Calculated properties

DFT-r2SCAN predicts that NbVCN in P-6m2, #187 has a density of 6.898 g/cm³, a mean distance to the nearest neighbour of 2.162 Å, a lattice constant a of 2.945 Å, a lattice constant c of 10.89 Å and a mean distance from the V site to its 6 nearest neighbours of 2.120 Å.
DFT-HSE06 gives calcium disulphide in Immm, #71 a density of 2.451 g/cm³, a mean distance to the nearest neighbour of 2.369 Å, a lattice constant a of 5.070 Å, a lattice constant b of 5.095 Å, a lattice constant c of 5.465 Å and a mean distance from the Ca site to its 8 nearest neighbours of 2.936 Å.
r²SCAN+D3(BJ) gives Ge3SSe5 in P3m1, #156 a density of 5.324 g/cm³, a mean distance to the nearest neighbour of 2.525 Å, a lattice constant a of 3.564 Å, a lattice constant c of 18.29 Å and a mean distance from the Ge site to its 6 nearest neighbours of 2.529 Å.
DFT-r2SCAN gives Cs2PbZnF6 in Fm-3m, #225 a density of 5.959 g/cm³, a mean distance to the nearest neighbour of 2.318 Å, a lattice constant a of 8.993 Å and a mean distance from the Cs site to its 12 nearest neighbours of 3.185 Å.
DFT-r2SCAN gives ZnAl2GeO6 in R3 a density of 5.254 g/cm³, a mean distance to the nearest neighbour of 1.874 Å, a lattice constant a of 4.881 Å, a lattice constant c of 13.23 Å and a mean distance from the Ge site to its 6 nearest neighbours of 1.905 Å.
DFT-r2SCAN predicts that YCu3Ge in P4mm has a density of 7.191 g/cm³, a mean distance to the nearest neighbour of 2.518 Å, a lattice constant a of 4.008 Å, a lattice constant c of 5.063 Å and a mean distance from the Cu site to its first shell of neighbours of 2.726 Å.
DFT-PBEsol predicts that SrZnNCl in Cm has a density of 4.824 g/cm³, a mean distance to the nearest neighbour of 2.435 Å and a mean distance from Zn to its 3 nearest neighbours of 2.159 Å.
DFT-r2SCAN gives KRbSrZn2Se4 in Cm, #8 a density of 4.164 g/cm³, a mean distance to the nearest neighbour of 2.731 Å, a lattice constant a of 16.30 Å, a lattice constant b of 4.210 Å, a lattice constant c of 8.227 Å and a β of the conventional cell of 111.5 °.
DFT-r2SCAN predicts that Cd2SeO in P-4m2 has a density of 6.087 g/cm³, a mean distance to the nearest neighbour of 2.346 Å, a mean distance from Se to its 4 nearest neighbours of 2.618 Å and a mean distance from O to its 4 nearest neighbours of 2.255 Å.
DFT-r2SCAN gives ScAgCuIn in F-43m, #216 (-1% biaxial strain parallel to (001)) a density of 7.812 g/cm³, a mean distance to the nearest neighbour of 2.839 Å, a shortest distance from Sc to its first shell of neighbours of 2.839 Å, a longest distance from Sc to its first shell of neighbours of 2.839 Å and a strain normal to the (001) plane of 1.499 %.
DFT-r2SCAN gives AlB3P2Bi2 in Cmm2, #35 a density of 6.200 g/cm³, a mean distance to the nearest neighbour of 2.124 Å, a lattice constant a of 6.661 Å, a lattice constant b of 7.507 Å, a lattice constant c of 5.777 Å and a mean distance from the Bi site to its 4 nearest neighbours of 2.564 Å.
DFT-r2SCAN predicts that WTi5N3 in P3m1, #156 has a density of 6.952 g/cm³, a mean distance to the nearest neighbour of 2.071 Å, a lattice constant a of 3.000 Å, a lattice constant c of 14.25 Å and a mean distance from the Ti site to its 3 nearest neighbours of 2.068 Å.